Computed values

antifluorite sodium selenide; DFT-PBEsol; lowest optical phonon at the zone centre (negative if imaginary) 157.7 cm⁻¹; mean lattice thermal conductivity at 300 K 4.169 W/(m K); mean lattice thermal conductivity at 300 K with a single isotope of each element 4.214 W/(m K)
NaTl-type NaIn, -1.2% equibiaxial strain in (001); MACE-MPA-0 (machine-learned potential); lowest optical phonon at the zone centre (negative if imaginary) 90.91 cm⁻¹